compound	symmetry	case	functional	remark	result
Ca4Ni4Si3Ge	R3	ε_biax = +4.5% in the (0001) plane, all other strains zero	OFR2	-	near-Fermi-level density of states (DOS, window half-width ≈ 0.4 eV) 0.421 states/eV per atom
Ti3Ru2Ir	P4/mmm	-	OFR2	-	near-Fermi-level density of states (DOS, window half-width ≈ 0.4 eV) 0.776 states/eV per atom
CoPd5	P-62m	parallel (FM) spin order	r2SCAN meta-GGA	-	near-Fermi-level density of states (DOS, window half-width ≈ 0.4 eV) 1.046 states/eV per atom; spin polarization around the Fermi energy -62.78 %; largest on-site spin moment 2.438 μ_B
Ti2NbAl9	C2/m	(001) biaxial strain, ε = +2%	DFT-LDA	-	near-Fermi-level density of states (DOS, window half-width ≈ 0.4 eV) 0.361 states/eV per atom
LaY2O4	Cmcm	(001) biaxial strain, ε = -0.75%	HSE06 hybrid DFT	doubtful: the average over energy may be far from the value at the Fermi level itself, and can even change the other way	near-Fermi-level density of states (DOS, window half-width ≈ 0.4 eV) 0.125 states/eV per atom
Sc2Pt8As	P4/mmm	-	r2SCAN meta-GGA	-	near-Fermi-level density of states (DOS, window half-width ≈ 0.4 eV) 0.386 states/eV per atom
LaMnAl6	P4/mmm	alternating spin-up and spin-down (001) planes	DFT (PBEsol)	-	near-Fermi-level density of states (DOS, window half-width ≈ 0.4 eV) 0.532 states/eV per atom; largest on-site spin moment 2.334 μ_B; energy relative to the FM-initialized state 18.87 meV per Mn atom
NbV2S2Se4	P3m1	spins ferromagnetic	DFT-LDA	-	near-Fermi-level density of states (DOS, window half-width ≈ 0.4 eV) 0.636 states/eV per atom; spin polarization around the Fermi energy -3.75 %; largest on-site spin moment 0.734 μ_B
WN	P63mc	+1.6% biaxial strain in the (0001) plane, other dimensions held	SCAN	-	near-Fermi-level density of states (DOS, window half-width ≈ 0.4 eV) 0.356 states/eV per atom
Ti5Ir6Al	Immm	-	r²SCAN+rVV10	-	near-Fermi-level density of states (DOS, window half-width ≈ 0.4 eV) 0.570 states/eV per atom
Mg3Y2Lu2Co2	P2/m	-	r2SCAN meta-GGA	-	near-Fermi-level density of states (DOS, window half-width ≈ 0.4 eV) 0.812 states/eV per atom
CaIrCoSi2	F222	ordered variant in I-4m2	r2SCAN meta-GGA	-	near-Fermi-level density of states (DOS, window half-width ≈ 0.4 eV) 0.349 states/eV per atom
BaHg2	C2/c	in the unit cell of BaZn2	r2SCAN meta-GGA	-	near-Fermi-level density of states (DOS, window half-width ≈ 0.4 eV) 0.552 states/eV per atom
C14H8AuBi6O2	P-1	at 3 GPa	rVV10	-	near-Fermi-level density of states (DOS, window half-width ≈ 0.4 eV) 0.132 states/eV per atom
MnIn2Al6	P-62c	-	BEEF-vdW	-	near-Fermi-level density of states (DOS, window half-width ≈ 0.4 eV) 0.468 states/eV per atom; spin polarization around the Fermi energy -9.92 %; largest on-site spin moment 3.001 μ_B
Mn3Se4	P6_3/m	ferromagnetic configuration	SCAN	-	near-Fermi-level density of states (DOS, window half-width ≈ 0.4 eV) 0.425 states/eV per atom; spin polarization around the Fermi energy 97.86 %; largest on-site spin moment 4.195 μ_B
HfTi2PdNi3P4	Pm	in the unit cell of HfTi2PdNi3As4	vdW-DF	-	near-Fermi-level density of states (DOS, window half-width ≈ 0.4 eV) 0.431 states/eV per atom
Zr3NbAl2C2	P-3m1	P-3m1 ordered phase, 17% dissimilar pairs	WC	-	near-Fermi-level density of states (DOS, window half-width ≈ 0.4 eV) 0.404 states/eV per atom
SrCaMg2Cu4	P4/mmm	+2% [100] uniaxial strain	HSE06 hybrid DFT	-	near-Fermi-level density of states (DOS, window half-width ≈ 0.4 eV) 0.335 states/eV per atom
Zr4MoN3	P6_3/mmc	-	r2SCAN meta-GGA	-	near-Fermi-level density of states (DOS, window half-width ≈ 0.4 eV) 0.560 states/eV per atom
TiWNi2Si2	P21/m	at 7.5 GPa	vdW-DF3-opt2	-	near-Fermi-level density of states (DOS, window half-width ≈ 0.4 eV) 0.609 states/eV per atom
Mo16AgAu	C2/m	in the unit cell of Ta16AgAu	r2SCAN meta-GGA	doubtful: a control may not isolate what it is meant to, or may not be quite as described	near-Fermi-level density of states (DOS, window half-width ≈ 0.4 eV) 0.881 states/eV per atom
Cr5Al2CN2	R-3m	ferromagnetic configuration	DFT-LDA	-	near-Fermi-level density of states (DOS, window half-width ≈ 0.4 eV) 0.949 states/eV per atom; spin polarization around the Fermi energy 23.38 %; largest on-site spin moment 1.854 μ_B
WMo2NbSe8	P3m1	-	vdW-DF2	-	near-Fermi-level density of states (DOS, window half-width ≈ 0.4 eV) 0.273 states/eV per atom